FePt2 (space group P-62m) / r2SCAN meta-GGA / a-axis lattice constant 7.392 angstrom / lattice parameter c 2.748 angstrom / density 17.09 g/cm³ / average distance from each atom to its closest neighbor 2.633 angstrom / shortest interatomic contact 2.589 angstrom
SrAsH (space group P21/m), V_Sr× defect, supercell size: 48 atoms, reference: pure elements / PET-OMat-S (machine-learned potential) / energy of formation 4.17 eV